In1 Ru3 Ta8 in P4/mmm
functional: GGA-PBEsol
bulk modulus: 208 GPa

ScMnGe in P-62m
functional: SevenNet-l3i5 (machine-learned potential)
bulk modulus: 100 GPa

Al1 Cu1 Ir2 in P4/mmm
functional: PET-OMat-S (machine-learned potential)
bulk modulus: 226 GPa

Ge3 Mo4 Ti1 in I4/mmm, lattice fixed to that of TiRu₄Ge₃
functional: PET-OMat-S (machine-learned potential)
bulk modulus: 263 GPa

Al4 Ni3 Ru2 W1 in P4mm
functional: SevenNet-0 (machine-learned potential)
bulk modulus: 207 GPa

NiMoF6 in R-3
functional: r²SCAN
bulk modulus: 35 GPa

B2 Pb1 Sn1 Ti4 in P2/m
functional: GGA-PBEsol
bulk modulus: 116 GPa

Ag1 Cu4 Ta1 in F4̄3m
functional: SevenNet-l3i5 (machine-learned potential)
bulk modulus: 162 GPa

C2 In1 Sn1 Ta4 in P6̄m2
functional: HSEsol
bulk modulus: 202 GPa

La3 Mg4 Sr1 in P4/mmm
functional: PET-OMat-S (machine-learned potential)
bulk modulus: 29 GPa

Os1 Pd4 Sc5 in P4/mmm
functional: HSE
bulk modulus: 126 GPa

Al3 Ir2 Ta1 in P4/mmm
functional: PET-OMat-S (machine-learned potential)
bulk modulus: 196 GPa

K2 O6 Po1 Zr1 in Fm3̄m
functional: AM05
bulk modulus: 115 GPa

Bi1 S3 Sc2 Y2 in Cmmm
functional: HSE
bulk modulus: 88 GPa

Li1 Sb1 Sr1 in P6₃/mmc
functional: optPBE-vdW
bulk modulus: 34 GPa

Al1 Ga1 S4 Sr1 in P4/nbm
functional: GGA-PBEsol
bulk modulus: 39 GPa

ilmenite-type LiNbO3 in R-3
functional: GGA-PBEsol
bulk modulus: 89 GPa
measured: LiNbO3 (trigonal, R3c): bulk modulus 114.9 GPa (single crystal, 293 K, Hill average of single-crystal constants, adiabatic, resonance)

In3 La4 Mg1 in R3̄m
functional: GGA-PBEsol
bulk modulus: 49 GPa

Cr1 Ir2 Ni9 in P4/mmm, lattice fixed to that of CrFe₂Ni₉
functional: SevenNet-l3i5 (machine-learned potential)
bulk modulus: 277 GPa

V2Pd3Au3 in Fmmm
functional: r²SCAN
bulk modulus: 143 GPa

HfZr2Pd4Ge2Si2 in Immm
functional: GGA-PBEsol
bulk modulus: 174 GPa

Ti5Mo4Ir in P4/mmm
functional: GGA-PBEsol
bulk modulus: 198 GPa

Al3PAs2 in P-3m1
functional: r²SCAN
bulk modulus: 97 GPa

Ni2 Ru3 in Immm
functional: SevenNet-l3i5 (machine-learned potential)
bulk modulus: 273 GPa